| formula | space group | case | theory | result |
|---|---|---|---|---|
| rhombohedral BaBiO3 | R-3 | Se substituting for O, 1 in 18 | HSE12s | calculated maximum gap around the Fermi energy 1.220 eV; calculated HOMO-LUMO gap 1.220 eV |
| cubic AuBa2Cu | #225 | - | PET-OMAD-S (machine-learned potential) | cell volume per atom 29.3 Å3/atom |
| tetragonal Au2In | #139 | substitutional Pd impurity at the Au site, 1 in 18 | DFT (PBEsol) | substitution energy E_sub -0.51 eV |
| tetragonal Al2InNP2 | #119 | (100) surface plane, 9.4 Å film | HISS | valence band maximum below the vacuum level 5.44 eV |